Formula	Case	Functional	Remark	Quadrupole coupling C_Q of ¹⁷O [MHz]	Field-gradient asymmetry η
amorphous indium gallium zinc oxide with an atomic ratio of In:Ga:Zn = 1:2:1	O atom (bonded to 3 Ga; 3.70 Å from the defect) at an O vacancy (charge 0; the missing O was bonded to 1 In, 1 Ga and 1 Zn; nearest metals Ga at 1.6 Å, Zn at 1.8 Å, In at 2.5 Å, Zn at 3.2 Å and Ga at 3.3 Å)	DFT-r2SCAN	such values missed their lab check; a learned potential made the glass	5.15	0.53